Simulation summary

Compound & System & Method & Remark & Thermochemical threshold at 0 K [eV] \\
\hline
the gas-phase ion-pair formation e⁻ + TaCl5(thf) → TaCl4(thf)⁺ + Cl⁻ + e⁻ & thf: tetrahydrofuran & B2GP-PLYP-D3(BJ)//ωB97X-D3(BJ) & not checked against measurements & 6.61 \\
the gas-phase dissociative ionization e⁻ + MoOCl2 → MoOCl⁺ + Cl + 2 e⁻ & - & r2SCAN-D4//ωB97X-D3(BJ) & not checked against measurements & 12.82 \\
gas-phase ion-pair formation e⁻ + AlMeI → AlMe⁺ + I⁻ + e⁻ & - & PBE0-D3(BJ)//ωB97X-D3(BJ) & not checked against measurements & 7.03 \\
gas-phase ion-pair formation e⁻ + NbO(OMe)3 → Nb(OMe)3⁺ + O⁻ + e⁻ & - & PBE0-D3(BJ)//ωB97X-D3(BJ) & not checked against measurements & 11.83 \\
electron-induced heterolytic cleavage InCl(OH$_2$) → In(OH$_2$)⁺ + Cl⁻ in the gas phase & - & ωB97M-V//ωB97X-D3(BJ) & not checked against measurements & 6.07 \\
the gas-phase dissociative electron attachment e⁻ + HfCpH3 → HfCpH2⁻ + H & - & r2SCAN-D4//ωB97X-D3(BJ) & not checked against measurements; a ground state's spin is unsure & 2.86 \\
the gas-phase dissociative ionization e⁻ + Sb(OH)2 → Sb(OH) + OH⁺ + 2 e⁻ & - & PBE0-D3(BJ)//ωB97X-D3(BJ) & not checked against measurements & 16.26 \\
gas-phase electron-impact dissociative ionization CHF$_2$I + e⁻ → I⁺ + CHF$_2$ + 2e⁻ & - & B2GP-PLYP-D3(BJ)//ωB97X-D3(BJ) & this method's mean absolute error is over its lab check's limit & 12.40 \\